DFT results

At the MACE-MPA-0 (machine-learned potential) level, Al8 Ca1 Y3 (R3m) (-3% (0001) biaxial strain, out-of-plane dimension fixed) shows an energy relative to the unstrained cell of 22.10 meV/atom and a mean in-plane stress, positive in tension of -6.336 GPa.
According to HSE12, Rh1 Sn2 (Cmce) (-1% [100] uniaxial strain) has an energy relative to the unstrained cell of 1.158 meV/atom and a uniaxial stress, positive in tension of -1.603 GPa.
At the r2SCAN level, ordered AlAs₀.₈Sb₀.₂ (Imm2) ((001)-plane biaxial strain: +2.4%) shows an energy relative to the unstrained cell of 9.243 meV/atom and a mean in-plane stress, positive in tension of 2.498 GPa.
At the PBEsol level, a sheet of Ge2S3Te (-1.6% biaxial strain in its plane) (remark: doubtful) shows an energy relative to the unstrained cell of 6.691 meV/atom.
According to r2SCAN+rVV10, N-Nb2O5 (C2/m) (-3.6% biaxial strain in the (001) plane, other dimensions held) has an energy relative to the unstrained cell of 43.32 meV/atom and a mean in-plane stress, positive in tension of -13.78 GPa.
According to r2SCAN, ordered Ta₁.₅Nb₀.₅O₅ (Cm) ((001)-plane biaxial strain: -1.6%) has an energy relative to the unstrained cell of 11.21 meV/atom and a mean in-plane stress, positive in tension of -7.259 GPa.
At the r2SCAN level, half-Heusler YNiBi ((001)-plane biaxial strain: -2%) shows an energy relative to the unstrained cell of 12.22 meV/atom and a mean in-plane stress, positive in tension of -4.482 GPa.
At the r2SCAN level, MgCdHg2Se4 (I-42m) (+3% biaxial strain in the (110) plane) shows an energy relative to the unstrained cell of 11.89 meV/atom and a mean in-plane stress, positive in tension of 2.271 GPa.